Calculated properties

[RPBE//rev-vdW-DF2] the reaction SiH3Cl* → SiH2Cl* + H* on Si-terminated IrSi(011) (axes b < a < c) precovered with 4.4 PF3 per nm², 1.57 nm² cell: ETS − E(separately adsorbed products) = 0.50 eV, ΔEa,app (covered − clean), with gas-phase reference states = 0.68 eV
[optB88-vdW//rev-vdW-DF2] the reaction SiH4* → SiH3* + H* on Si-terminated NiSi2(111) precovered with 1.7 PF3 per nm², 1.15 nm² cell (remark: the same calculation in rev-vdW-DF2 missed its lab check on clean surfaces' barriers; an adsorbed state may be short-lived): ETS − E(separately adsorbed products) = 1.59 eV
[optB88-vdW//rev-vdW-DF2] the reaction Co(iPr-dad)2* → Co(iPr-dad)* + iPr-dad* on Co/Si-terminated CoSi(100) precovered with 15.4 Si per nm², 1.56 nm² cell, iPr-dad: 1,4-diisopropyl-1,4-diazabutadiene (remark: the same calculation in rev-vdW-DF2 missed its lab check on clean surfaces' barriers; the surface itself rearranges; the layer rearranges into a higher form than its reference, and a lower one may exist; an adsorbed state may be short-lived; the barrier may be far too high, as the path may not begin at the reactant's lowest pose; the layer is metastable; only an estimate, as no saddle converged): ETS − E(separately adsorbed products) = 3.02 eV
[optB88-vdW//rev-vdW-DF2] AlH(CH3)2(ads) → Al(CH3)2(ads) + H(ads) over Cp-precovered (3.7 per nm²) Al/Ni-terminated NiAl(110), 1.64 nm² cell (remark: the same calculation in rev-vdW-DF2 missed its lab check on clean surfaces' barriers; an adsorbed state may be short-lived; the layer rearranges into a higher form than its reference, and a lower one may exist): ETS − E(separately adsorbed products) = 0.17 eV
[RPBE//rev-vdW-DF2] HI decomposition (HI* → H* + I*) over O-modified Ru(0001) with 11.8 O adatoms per nm², 1.02 nm² cell (remark: the saddle is mainly another motion than the bond's breaking): ETS − E(separately adsorbed products) = 0.84 eV
[RPBE//rev-vdW-DF2] dissociation of adsorbed CH3OH into adsorbed CH2OH and H on Ir(111) at an EtCp precoverage of 1.9 nm⁻², 1.61 nm² cell: ETS − E(separately adsorbed products) = 1.24 eV
[RPBE//rev-vdW-DF2] the reaction TaBr* → Ta* + Br* on Si-terminated TaSi2(10-12) precovered with 3.9 Cl per nm², 1.53 nm² cell (remark: an adsorbed state may be short-lived; only an estimate, as no saddle converged): ETS − E(separately adsorbed products) = 0.69 eV
[rev-vdW-DF2] adsorbed Si3H8 reacting with adsorbed Cl to give adsorbed SiH3SiH2SiH2 plus adsorbed HCl on the Si-terminated (110) surface of Mo3Si precovered with 8.9 Cl per nm², 1.35 nm² cell (remark: this method missed its lab check on clean surfaces' barriers; the surface itself rearranges; the layer rearranges into a higher form than its reference, and a lower one may exist; an adsorbed state may be short-lived; the barrier may be too high, as the path starts above the reactants' lowest state): ETS − E(separately adsorbed products) = 3.16 eV